Na2Sn2Br3Cl3 (space group R3), (11-20) surface by r2SCAN+rVV10 => surface energy per unit area 0.22 J/m^2
RuAsSe (space group P-1) by HSE06 => theoretical VBM–CBM gap 1.54 eV
ordered AgIn0.5Ga0.5Te2 (space group No. 82), temperature: 300 by Boltzmann equation in PET-MAD, on a structure that the potential relaxed and DFT didn't => fractional contribution of the wave-like channel to κph at T = 300 K from the BTE using a machine-learning potential (MLP) 4.00 %, 4ph share of the total scattering rate of heat-carrying phonons at 300 K (phonon BTE with an ML potential) 22.0 %, phonon mean free path at 50% cumulative lattice thermal conductivity at 300 K (BTE, machine-learning potential) 117.5 nm, phonon thermal conductivity along a at 300 K from the BTE with MLIP force constants 2.06 W/m·K, lattice contribution to the thermal conductivity along b at 300 K (Boltzmann transport, ML interatomic potential) 2.06 W/m·K, phonon thermal conductivity along the c axis at 300 K from the BTE with an ML potential 1.89 W/m·K
LiBeP (space group P63mc) by r2SCAN => formation enthalpy -0.62 eV atom⁻¹